Computed values

- interstitial H near the GeO2/Ge(111) interface, depth of 1.2 Å in amorphous GeO2 from interface 1, 1 O neighbor(s) in charge state +1, 1 O neighbor(s) in charge state -1: hybrid DFT (HSE06) (remark: one site in one model; the H stays a proton, with its electrons on the stack's own atoms; this method missed its lab check) (+1/-1) charge transition level above the Ge VBM 0.55 eV, CTL (+1/-1) depth below the Ge CBM 0.11 eV, E_t − E_v (+1/-1), a-GeO2 3.89 eV, separation between the amorphous GeO2 conduction-band edge and the +1/-1 trap level, E_C − E_t 1.30 eV